DFT results

gallium phosphide (GaP), complex formed by a P vacancy and Mg substituting for Ga (VP–MgGa), charge -1, spin 1/2, about Cs symmetry, nucleus: Mg with 3 P at 2.52 to 2.55 Å, part of the defect, 3.28 Å from the atom with the most spin; PBEsol on HSE06 geometries; ²⁵Mg nuclear quadrupole coupling constant: 5.10 MHz; site spin magnetisation (Voronoi-cell integration): 0.046 electrons